Simulation summary

r2SCAN meta-GGA run on LaAu4Sn (P6/mmm) finished: ΔHf = -0.50 eV atom⁻¹
PBEsol+D3 run on SOCl2 (sulfurous oxychloride) (P2_1/m) (remark: doubtful: it relaxed to a cell whose proportions differ from the given one's by over 8%) finished: CBM effective mass = 4.80 m0
r2SCAN+SOC run on InLaSi2 (P-3m1), -1.5% biaxial strain in the (11-20) plane finished: average volume per atom = 23.3 Å³ per atom
DFT (PBEsol) run on VTi2C3 (P4/mmm) finished: basal-plane resistivity due to electron-phonon scattering at 300 K = 54.12 micro-ohm cm, c-axis electron-phonon resistivity at 300 K = 36.97 micro-ohm cm, electron-phonon mass enhancement parameter λ = 0.706, conduction-electron mean free path at 300 K = 3.717 nm
DFT (PBEsol) run on In2YCsI6 (R3) finished: CBM effective mass = 2.11 m0
PBEsol+DMFT run on PdCu2Cr (P4/mmm), on the lattice of CrPt2Pd finished: largest long-lived d-shell local moment in the paramagnetic state = 4.433 μ_B, largest instantaneous d-shell moment m_inst = 4.503 μ_B
LDA+SOC run on Mn5As (Cmmm) finished: density of states N(E) averaged over approximately EF ± 0.2 eV = 1.030 states/eV per atom, maximum local spin moment = 2.185 μ_B, maximum absolute m_orb over all atomic sites = 0.013 μ_B
r2SCAN meta-GGA run on Al3Sc4N7 (R3m) finished: ΔHf = -1.79 eV atom⁻¹